{"compound": "Cl1 Hg1 Te1", "space_group": "P-1, triclinic", "method": "rVV10", "calculated smallest valence-to-conduction band gap at the same k-point [eV]": 0.642}
{"compound": "In1 O4 Ta1", "space_group": "C2/m, monoclinic", "system": "(001) surface, film 13.2 angstroms in thickness", "method": "HSEsol", "calculated smallest valence-to-conduction band gap at the same k-point [eV]": 4.402}
{"compound": "Pb1 Te2", "space_group": "Pnnm, orthorhombic", "system": "(001) surface, film 9.5 angstroms in thickness", "method": "HSE", "calculated smallest valence-to-conduction band gap at the same k-point [eV]": 1.216}
{"compound": "Cd2 Hg1 Te3", "space_group": "Pmn2₁, orthorhombic", "system": "(100) surface, film 4.6 angstroms in thickness", "method": "HSE", "calculated smallest valence-to-conduction band gap at the same k-point [eV]": 2.433}
{"compound": "Br1 K3 O1", "space_group": "P4/mbm, tetragonal", "method": "SCAN+rVV10", "calculated smallest valence-to-conduction band gap at the same k-point [eV]": 1.243}
{"compound": "Co1 P1 Te1", "space_group": "P2₁/c, monoclinic", "system": "(010) surface, film 14.4 angstroms in thickness", "method": "mBEEF", "remark": "doubtful: the gap is so narrow that the bands may be crossed or inverted", "calculated smallest valence-to-conduction band gap at the same k-point [eV]": 0.081}
{"compound": "Ba1 O2 Zn1", "space_group": "Pna2₁, orthorhombic", "system": "(100) surface, film 12.6 angstroms in thickness", "method": "HSE", "calculated smallest valence-to-conduction band gap at the same k-point [eV]": 2.957}
{"compound": "O4 Se1 Sr1", "space_group": "I4₁/a, tetragonal", "system": "(001) surface, film 9.1 angstroms in thickness", "method": "HSE", "calculated smallest valence-to-conduction band gap at the same k-point [eV]": 5.804}
{"compound": "Cl6 Fr2 In1 Sc1", "space_group": "Fm-3m, cubic", "system": "(110) surface, film 7.7 angstroms in thickness", "method": "HSEsol", "calculated smallest valence-to-conduction band gap at the same k-point [eV]": 4.620}
{"compound": "Ag2 Ga1 In1 Se2 Te2", "space_group": "C2, monoclinic", "system": "(100) surface, film 9.3 angstroms in thickness", "method": "r²SCAN", "remark": "doubtful: the cells may differ in a second way, such as a distortion that only some of them made, so their differences needn't come from the stated change", "calculated smallest valence-to-conduction band gap at the same k-point [eV]": 1.737}
{"compound": "Ge1 S5 Se5 Sn4", "space_group": "Cm, monoclinic", "system": "nanosheet, thickness of 2 layers", "method": "HISS+SOC", "calculated smallest valence-to-conduction band gap at the same k-point [eV]": 1.332}
{"compound": "CsLiCl2", "space_group": "P4/nmm", "system": "(001) surface, 9.4 Å film", "method": "HISS", "calculated smallest valence-to-conduction band gap at the same k-point [eV]": 6.789}
{"compound": "Se2 Te3 Zn5", "space_group": "Imm2, orthorhombic", "system": "(100) surface, film 4.2 angstroms in thickness", "method": "LDA", "calculated smallest valence-to-conduction band gap at the same k-point [eV]": 2.730}
{"compound": "antifluorite Mg₂Ge", "system": "(110) surface, film 11.2 angstroms in thickness", "method": "rSCAN", "calculated smallest valence-to-conduction band gap at the same k-point [eV]": 0.457, "experimental value": "bulk Mg2Ge (antifluorite, Fm-3m): smallest direct gap = 1.64 eV (E0 transition at k = 0, tentative assignment, electroreflectance)"}
{"compound": "Al1 Au1 S2", "space_group": "P4₂/m, tetragonal", "system": "(101) surface, film 8.3 angstroms in thickness", "method": "HSE", "calculated smallest valence-to-conduction band gap at the same k-point [eV]": 3.672}
{"compound": "Mo1 O4 Zn1", "space_group": "C2/c, monoclinic", "method": "HSE", "calculated smallest valence-to-conduction band gap at the same k-point [eV]": 4.218, "experimental value": "Mo1 O4 Zn1 (wolframite, P2/c): band gap = 3.22 eV"}